Calculated properties

rev-vdW-DF2 predicts that the reaction Cu(hfac)* → Cu* + hfac* on Al/Cu-terminated η2-CuAl(001) (axes b < c < a) (hfac: hexafluoroacetylacetonate) has a d(Cu–O) at the transition state for the bond being cleaved of 3.54 Å, a modulus of the imaginary harmonic frequency of the transition structure on a rigid slab of 47 cm-1, a net Bader charge of the adsorbate at the transition state of -2.72 e and a ZPE difference between transition state and initial state of -0.02 eV.